Calculated properties

Within r²SCAN with half a core hole, the O atom (of those within 4 Å) whose 1s level changes most at an O vacancy (charge 0) in low-density a-InGaZnO<sub>4</sub> (ρ = 4.75 g/cm³) (remark: such values missed their lab check; a learned potential made the glass; some sites aren't minima in HSE06; some sites include a lasting rearrangement of the glass) is found to have a shift of the centroid of the O K-edge absorption (relative to the same atom without the defect, mean over 15 sites) of -0.07 eV, a shift of the centroid of the O K-edge absorption (relative to the same atom without the defect, lowest of 15 sites) of -0.38 eV, a shift of the centroid of the O K-edge absorption (relative to the same atom without the defect, highest of 15 sites) of 0.46 eV, a scatter (1σ) of the shift of the centroid of the O K-edge absorption (over 15 sites) of 0.22 eV, a shift of the centroid of the O K-edge absorption (relative to the same atom without the defect, mean over the 3 sites where it's bonded to 2 In and 1 Ga) of 0.03 eV and a shift of the centroid of the O K-edge absorption (relative to the same atom without the defect, mean over the 4 sites where it's bonded to 1 In, 1 Ga and 1 Zn) of -0.21 eV.